compound & symmetry & case & method & surface energy [J m⁻²] \\
\hline
ZnMgO2 (11-20) & #156 & 9.9 Å thick film & r2SCAN meta-GGA & 1.34 \\